{"compound": "a-GaZnO (Ga:Zn = 1:2)", "system": "Zn atom (bonded to 4 O; 3.00 Å from the defect) at an O vacancy (charge +2; the missing O was bonded to 1 Ga and 2 Zn; nearest metals Ga at 1.9 Å, Zn at 2.6 Å, Zn at 3.0 Å, Ga at 3.0 Å and Zn at 3.6 Å)", "method": "r2SCAN", "remark": "such values missed their lab check; a learned potential made the glass", "⁶⁷Zn quadrupolar coupling constant C_Q [MHz]": 25.1, "quadrupole asymmetry parameter η": 0.39}
{"compound": "amorphous In-Zn oxide (In:Zn = 1:2)", "system": "Zn atom (bonded to 5 O; to 4 O without the defect; 2.54 Å from the defect) at interstitial H (charge -1; as a hydroxyl; nearest metals Zn at 2.2 Å, In at 2.5 Å, Zn at 2.5 Å, Zn at 2.6 Å and Zn at 2.7 Å)", "method": "HSE06 on r2SCAN geometries", "remark": "such values missed their lab check; a learned potential made the glass; it may ionize in a larger cell; metals trap two of the electrons, and in HSE06 such forms are almost never as stable as charge +1; includes a lasting rearrangement of the glass", "⁶⁷Zn quadrupolar coupling constant C_Q [MHz]": -12.6}
{"compound": "a-GaZnO (Ga:Zn = 1:5)", "system": "Zn atom (bonded to 4 O and 1 H; to 4 O without the defect; 2.23 Å from the defect) at an O vacancy holding one H (charge -1; as H on metal; the missing O was bonded to 2 Ga and 1 Zn; nearest metals Ga at 1.4 Å, Ga at 1.6 Å, Zn at 1.7 Å, Zn at 3.2 Å and Zn at 3.3 Å)", "method": "HSE06 on r2SCAN geometries", "remark": "such values missed their lab check; a learned potential made the glass; it may ionize in a larger cell; metals trap two of the electrons, and in HSE06 such forms are almost never as stable as charge +1", "⁶⁷Zn quadrupolar coupling constant C_Q [MHz]": 18.4}
{"compound": "a-InZnO (In:Zn = 1:3)", "system": "Zn atom (neighbours O at 1.95, 1.98 and 2.05 Å; H at 1.70 Å; nearest metal In at 3.03 Å; 1.7 Å from the defect) at an O vacancy holding one H (charge -1; as H on metal; the missing O was bonded to 1 In and 3 Zn; nearest metals Zn at 1.5 Å, Zn at 1.9 Å, In at 2.2 Å, Zn at 2.7 Å and Zn at 2.9 Å)", "method": "r2SCAN", "remark": "such values missed their lab check; a learned potential made the glass; it may ionize in a larger cell; metals trap two of the electrons, and in HSE06 such forms are almost never as stable as charge +1", "⁶⁷Zn quadrupolar coupling constant C_Q [MHz]": 27.1, "quadrupole asymmetry parameter η": 0.17}